First-principles data

Within r²SCAN, Sr2Pd3SnAs4 in P-4m2 is found to have a Bader partial charge averaged over Sr sites of 1.44 e, a Bader partial charge averaged over Pd sites of -0.42 e, a Bader partial charge averaged over Sn sites of 0.42 e and a Bader partial charge averaged over As sites of -0.51 e.